{"formula": "wurtzite AlN", "sg": "P63mc", "case": "B on Al's site next to interstitial N, charge 0, spin 1/2, about Cs symmetry, nucleus: Al with 4 N at 1.86 to 1.88 Å, 2.93 Å from the atom with the most spin", "xc": "HSE06 hybrid DFT", "quadrupole coupling constant CQ(²⁷Al) [MHz]": 5.55, "electric field gradient asymmetry parameter": 0.04, "Voronoi spin population of the atom [electrons]": 0.003, "l = 0 projected spin population in the atom's PAW sphere [electrons]": -0.001, "spin-up minus spin-down p occupation in the atom's PAW sphere [electrons]": -0.002, "d-orbital spin population in the atom's PAW sphere [electrons]": 0.002}